{"formula": "CH3N(CH3)CH2CN(CH3)CH3/Ni(111)", "xc": "r2SCAN+rVV10//rev-vdW-DF2", "remark": "the same calculation in rev-vdW-DF2 missed its lab check", "ΔE_form with CH4, NH3 and H2 gases as the energy reference [eV]": 5.27}
{"formula": "acac adsorbed on Ru/Si-terminated CsCl-type RuSi(110)", "case": "acac: acetylacetonate", "xc": "RPBE//rev-vdW-DF2", "remark": "the same calculation in rev-vdW-DF2 missed its lab check", "ΔE_form with CH4, H2O and H2 gases as the energy reference [eV]": 6.76}
{"formula": "Al(Me-amd)Cl adsorbed on Al/Rh-terminated RhAl(110)", "case": "Me-amd: N,N'-dimethylacetamidinate", "xc": "optB88-vdW//rev-vdW-DF2", "remark": "the same calculation in rev-vdW-DF2 missed its lab check", "formation energy relative to Al(s), CH4(g), NH3(g), HCl(g) and H2(g) [eV]": -0.09}
{"formula": "interstitial hydrogen near the interface between amorphous Al2O3 and the underlying amorphous InGa3Zn2O8", "case": "1.3 Å into the amorphous InGa3Zn2O8 from interface 2, bonded to 1 O at charge +1, bonded to 1 Ga + 1 In at charge -1, Fermi level at the VBM of amorphous InGa3Zn2O8, against H2 molecules", "xc": "DFT-r2SCAN", "remark": "one site in one model; not converged with the cell's size; its depth differs with its charge; not checked against measurements", "E_f (q = -1) [eV]": 3.43}